Compound; System; Theory; Remark; Result
SiO2 (amorphous, surface OH: 4.1 nm⁻²); "band of the bend of OH bonded to Si (mixed with the rock of CH3 bonded to N; 2 modes per cell) at the reacting site after the step O-H* + O-Hf(C5H5)(NMe2)2* → (O)2Hf(C5H5)(NMe2)* + HNMe2 (earlier: HfCp(NMe2)3 binds at O-H and loses NMe2 as HNMe2), 1.5 nm² surface cell"; DFT (PBEsol); "such values missed their lab check in r2SCAN+rVV10; one small patch, and a learned potential made the glass; the product may have lower forms"; mean harmonic wavenumber weighted by IR intensity 1135 cm-1
OH-terminated α-Al2O3(0001) with 15.3 bridging OH nm⁻²; band of the O-H stretch of hydrogen-bonded OH bonded to two Al (2 modes per cell) at the reacting site before the step O-H* + MoOCl4 → O-MoOCl3* + HCl, 1.4 nm² surface cell; DFT (PBEsol); such values missed their lab check in r2SCAN+rVV10; mean harmonic wavenumber weighted by IR intensity 3402 cm-1
β-Si3N4(0001) with 6.0 NH2 and 6.0 NH per nm²; band of the symmetric N-H stretch of NH2 bonded to Si (2 modes per cell) at the reacting site after the step N-H* + Hf(NEtMe)4 → N-Hf(NEtMe)3* + HNEtMe, 1.5 nm² cell; rev-vdW-DF2; "such values missed their lab check in r2SCAN+rVV10; the product may have lower forms"; mean harmonic wavenumber weighted by IR intensity 3392 cm-1
clean (2 × 1) Si(001) surface; "band of the antisymmetric Si-C stretch of C bonded to four Si (mixed with the motion of the slab's own bonds; twist of SiH2 bonded to C and Si; one mode per cell) at the reacting site after the step Si2H6(g) → Si2H5* + H* (at the two atoms of one dimer (bare Si and bare C)), 2.4 nm² surface cell"; rev-vdW-DF2; "the product may have lower forms; less sure, as it couples to atoms that were held"; band position (harmonic approximation) 614 cm-1